At the r2SCAN+rVV10 level, Zr5Te6 (P-3m1) shows an E_form of -1.06 eV per atom. According to r²SCAN, Y2CuAl3 (#194) has a ρ of 4.64 g cm⁻³, an energy above the lowest-energy combination of other phases of 33 meV per atom, a cohesive energy of 4.32 eV per atom and an electronic density of states at the Fermi level N(E_F) of 0.50 per eV per atom. At the r²SCAN level, Zr2Ni2Sn (#136) shows a shear modulus of 69 GPa and an E-modulus of 178 GPa. According to HSE, K2Cu2ThS4 (#12) has a net magnetic moment μ of 0.00 μB/atom. At the r2SCAN+U level, La7Ni8InO16(O2)8 (#1) shows a largest atomic magnetic moment of 1.03 Bohr magnetons and an energy change from FM to the most stable non-FM ordering of -3 meV per magnetic atom. At the r²SCAN level, Sr2LaAlO5 (#46) shows a shear modulus of 62 GPa and an E-modulus of 156 GPa. At the r2SCAN+rVV10 level, a neutral tellurium-site vacancy (V_Te) in AgMgZnAlTe4 (#82) shows a vacancy-induced change in total magnetic moment of 0.00 Bohr magnetons. At the the study of a defect (r2SCAN, against HSE06's band edges) level, Co on Zn's site in ZnB2O4 (R-3) shows a defect formation energy at mid-gap under the most favorable growth conditions of -0.01 eV. According to r²SCAN, Ba2YReO6 (Fm-3m) has a shear modulus of 68 GPa and an E-modulus of 177 GPa. At the PBEsol, at the excited state's structure level, SrCa2AlO4F (I4/mcm) shows an E_CBM − E(Ce³⁺ 5d) of 1.19 eV. At the r²SCAN level, Zr8Ti15GeO47 (#1) shows an E_form of -3.38 eV per atom. At the r2SCAN+U level, AuGe7V16O48 (#1) shows a V/N of 10.3 A^3/atom. According to band alignment (HSE06, as a correction to r2SCAN+rVV10), LiCuAl2Se4(010) (#7) has a height of the HSE06 conduction band edge above the water reduction level at pH 7 of 0.74 eV, an OER driving force of photogenerated holes at pH 7 from HSE06 of 1.13 eV and a min(HER margin, OER margin) at pH = 7 (HSE06, most stable surface) of 0.74 eV. At the r2SCAN+rVV10 level, PtAlF7 (#14) shows a V/N of 11.4 A^3/atom. According to r²SCAN, ZnSc4Hf(AsO4)6 (#44) has a net magnetic moment μ of 0.00 μB/atom. At the PBE0 level, ZnZr(PO4)2 (#119) shows a net magnetic moment μ of 0.00 μB/atom.